Crystal  Case  Method  Remark  Result
hydroxylated rutile SnO2(110) with 4.7 terminal OH and 4.7 bridging OH per nm²  reaction OH* + AcOH → OAc* + H2O (surface group's replacement), 1.29 nm² supercell  r²SCAN+rVV10  sensitive to the slab's thickness  d(H–O) at the TS (bond formed) 1.16 Å; d(Sn–O) at the TS (bond formed) 2.42 Å; TS bond length of the O–H bond that is cleaved 1.25 Å; TS bond length of the Sn–O bond that is cleaved 2.30 Å; lower bound on ν_imag at the transition state 274 cm-1
bare MgO(100)  ordered monolayer of the phosphonic acid C12H27O3P (R-PO(OH)2 → RPO3H* + H*, R = dodecyl, H* on a surface anion), 3.25 molecules per nm², 2 per cell  BEEF-vdW on rev-vdW-DF2 geometries  not checked against measurements  grafting energy per molecule from the vapour onto the ungrafted surface (favourable when negative) -2.70 eV